{"formula": "Zr3Se2", "sg": "No. 139", "xc": "r2SCAN+rVV10", "average surface energy of the equilibrium crystal shape [J m⁻²]": 0.61, "proportion of the equilibrium particle surface occupied by the dominant facet type [%]": 70, "ECS flatness": 4.83, "equilibrium crystal shape (ECS) elongation": 1, "Wulff shape sphericity Ψ": 0.63, "E_form (5 nm NP) [eV atom⁻¹]": -1.072}
{"formula": "Ni10Mn3O16", "sg": "No. 12", "xc": "r2SCAN+U", "modulus of rigidity [GPa]": 89, "Young's modulus (Y) [GPa]": 226}
{"formula": "TiPt5Hg2", "sg": "No. 139", "xc": "r2SCAN", "atomic volume [Å³/atom]": 16.4}
{"formula": "BaYAuTe3", "sg": "No. 63", "xc": "HSE06 with spin-orbit coupling", "minimum direct gap minus fundamental gap from HSE06 with spin-orbit coupling [eV]": 0.31, "HSE06 energy gap without minus with spin-orbit interaction [eV]": 0.21}
{"formula": "Zr2N2Te", "sg": "P63/mmc", "case": "(0001) surface", "xc": "r2SCAN", "vacuum work function [eV]": 5.21}
{"formula": "ZnInAlSnN4", "sg": "Pc", "xc": "r2SCAN+rVV10", "density ρ [g/cm3]": 6.10, "formation energy with respect to competing phases [meV per atom]": 5, "cohesive energy (E_coh) [eV atom⁻¹]": 4.37}
{"formula": "HfSi5N8", "sg": "C2/m", "xc": "DD-r2SCANH with spin-orbit coupling", "computed energy band gap [eV]": 4.30}
{"formula": "BaNb2O4", "sg": "No. 194", "xc": "r2SCAN", "compression modulus [GPa]": 152}